a-InGaZnO4 model prepared by cooling at 3 K/ps, O atom (bonded to 1 In, 1 Ga and 1 Zn; 2.69 Å from the defect) at an O vacancy (charge 0; the missing O was bonded to 1 Ga and 2 Zn; nearest metals Ga at 1.4 Å, Zn at 1.8 Å, Zn at 1.9 Å, Ga at 2.9 Å and Ga at 3.0 Å) / HSE06 on r²SCAN geometries (remark: such values missed their lab check; a learned potential made the glass) / oxygen-17 quadrupolar coupling C_Q: 5.33 MHz